Simulation summary

Q: What does HSE give for a neutral Sb-on-As antisite (site 1 of 2) in In3PAsSb [Pmm2] (24-atom cell, from the pure elements) (remark: doubtful: it includes the strain energy of another functional's geometry)?
A: The defect formation energy is 0.39 eV.

Task: estimate the PET-OMat-S (machine-learned potential) result for the point defect V_Sc× (next to 2 Ge, 3 Se and 1 Te) in Sc4GeTeSe2 [P2/m, no. 10] (32-atom cell, from the pure elements).
Answer: defect formation energy 2.09 eV